Within rev-vdW-DF2, the band of the bend of CH bonded to two C and Ru (mixed with the skeletal bend at CH bonded to two C and Ru; the 6th highest in wavenumber of 6 such; 5 modes per cell) at the reacting site after the step Si-H* + RuCp2 → Si-Ru(C5H5)* + CpH on H-passivated Si(100)-2×1 surface made up of H–Si–Si–H dimers (lateral cell size 1.2 nm²) (remark: not checked against measurements; the product may have lower forms) is found to have an infrared intensity (per cell, field normal to the surface) of 14 km/mol.

Within GGA-PBEsol, the band of the antisymmetric Si-O stretch of O bonded to two Si (one mode per cell) at the reacting site after the step O-H* + Si(nPr)Cl3 → O-Si(nPr)Cl2* + HCl on amorphous SiO2 with 4.1 OH per nm² (1.5 nm² cell) (remark: not checked against measurements; one small patch, and a learned potential made the glass; the product may have lower forms; rough, from few k-points) is found to have an infrared intensity (per cell, summed over both in-plane directions) of 370 km/mol.